First-principles data

- CF$_{3}$COOH/W(110), clean surface, coverage 0.88 × 10¹⁴ cm⁻², molecular state: vdW-DF2 closest bonding distance of adsorbate C to surface W 2.27 Å